At the rev-vdW-DF2 level, NMe3 adsorbed on bare Cu(111) (molecularly adsorbed at 1.14 per nm²) shows a shortest bond from adsorbate N to surface Cu of 2.24 Å.